Calculated properties

When SiH2I2 adsorbed on Si-terminated Mo3Si(110) precovered with 7.4 Br per nm² (1.35 nm² cell) is calculated with rev-vdW-DF2, the longest intra-adsorbate I-Si bond length is 2.46 angstrom and the longest intra-adsorbate Si-H bond length is 1.49 angstrom.